First-principles data

crystal, space group, case, method, remark, result
Pb5CdS6, #164, -, MS-PBEl, doubtful, CBM effective mass 0.27 mₑ
MoIr4Cu3Al4(100) surface, #5, d_slab = 12.2 Å, r²SCAN, -, surface energy γ 2.25 J m⁻²
MgLaCu2, -, "(10-10) thin film, roughly 8 Å in thickness, outermost Cu sites occupied by Co", PBEsol+SOC, -, work function 3.09 eV
Hf3Co2Cu3, #189, -, r2SCAN+rVV10, -, computed band gap 0.00 eV
CaLa2Ni4Ga2, C2/m, -, PET-OMat-S (machine-learned potential), -, min. optical phonon freq. at Γ (imag. as negative) 63.43 cm-1
Pd4Cu3Ga2(10-10) surface, #164, d_slab = 14.5 Å, HSE, -, work function 4.46 eV
CaNi4Sb2(100) surface, #136, d_slab = 3.8 Å, HSE, doubtful: it includes the strain energy of another functional's geometry, surface energy γ 1.22 J m⁻²
CaYPd6, #187, "neutral calcium antisite on the yttrium site, supercell size: 48 atoms, reference: pure elements", GGA-PBEsol, -, E_f 1.61 eV
Sc5InSb2Te4, P1, -, GGA-PBEsol, -, formation energy per atom -0.96 eV/atom
TiTaNb2Co8, #156, "platinum on the cobalt site (site 4 of 4), site fraction 1/24", GGA-PBEsol, -, substitution energy E_sub -0.27 eV
Fr2HgF2Cl2(100) surface, #139, d_slab = 12.4 Å, HISS, -, valence band maximum below the vacuum level 6.87 eV
ordered In0.75Al0.25N(11-20) surface, #166, d_slab = 4.8 Å, GGA-PBEsol, -, surface energy γ 1.91 J m⁻²